Crystal, Method, Remark, "200 °C forward rate constant, log10(k/s⁻¹)", "300 °C forward rate constant, log10(k/s⁻¹)", "400 °C forward rate constant, log10(k/s⁻¹)", "300 °C reverse rate constant per site at unit coverages, log10(k/s⁻¹)"
elementary step CCHCHCHCHCC* + * → CCHCHCCHCC* + H* on Mo(110), harmonic transition-state theory on optB88-vdW//rev-vdW-DF2, the same calculation in rev-vdW-DF2 missed its lab check on barriers, 7.6, 8.6, 9.4, 5.2